{"compound": "low-cristobalite SiO₂(101) carrying 4.9 single (Q³) SiOH groups per 100 Å²", "system": "reaction O-SiCl3* + H2O2 → O-SiCl2(OOH)* + HCl (co-reactant's ligand exchange; following O-H* + SiCl4 → O-SiCl3* + HCl; the grafted Si is bonded to one O of the surface), calculated in a cell of 1.63 square nanometers", "method": "r2SCAN+rVV10", "ΔZPE (adsorbed reactants → transition state) [eV]": -0.10, "zero-point vibrational energy (ZPVE) correction to the transition state energy with respect to the isolated reactants [eV]": -0.03, "zero-point vibrational energy (ZPVE) correction to the adsorption energy prior to reaction [eV]": 0.07, "change in zero-point energy from isolated reactants to isolated products [eV]": -0.08}